freestanding (010)-oriented antipolar Pbca ZrO₂ thin film with a thickness of 5 cation layers, Miller indices referred to a 10.1 × 5.3 × 5.1 Å cell, clean surface
functional: r2SCAN+rVV10
remark: not checked against measurements; it may have no barrier to the lower form; only metastable
E_surf (mean of both faces): 1.98 J/m²
relative energy with the bulk monoclinic (P21/c) phase set to zero: 652.9 meV per cation
excess energy over the most stable geometry identified for the same slab: 56 meV per cation
unsigned vacuum potential jump ΔV_vac between opposite faces: 0.00 eV

a free-standing (001) film of 8 cation layers cut from tetragonal (P42/nmc) HfO2, indexed on a 3.6 × 3.6 × 5.2 Å cell, with 2 × (O replaced by 2 F) on each face per 25 Å² cell
functional: PBEsol on r2SCAN+rVV10 geometries
remark: not checked against measurements; it may have no barrier to the lower form; only metastable
E_surf (mean of both faces, relative to the crystal and free HF and H2O at 0 K): -0.73 J/m²
E_rel w.r.t. bulk monoclinic P21/c, HF(g) and H₂O(g) at 0 K: -9.1 meV per cation
E(products) − E(reactants) per O replaced by 2 F when the clean slab reacts with HF and liberates H₂O: -1.723 eV

Co (303̄1) surface (space group P6₃/mmc, No. 194), miscut from (101̄0), no reconstruction, short first interlayer spacing on the terrace, second-lowest-energy step-edge termination (PBEsol), minimum coordination number 6 at Co
functional: GGA-PBEsol
remark: not checked against measurements
E_surf: 3.02 J/m²
experiment: Co (Fm-3m): mean surface energy = 1.95 J/m² (solid-vapour, near melting point)

a free-standing (001) film of 8 cation layers cut from α-PbO2-type (Pbcn) GeO2, indexed on a 4.3 × 5.3 × 4.8 Å cell, bare
functional: LDA on r2SCAN+rVV10 geometries
remark: not checked against measurements
E_surf (mean of both faces): 1.57 J/m²
relative energy with respect to the bulk rutile phase (P42/mnm): 371.9 meV per cation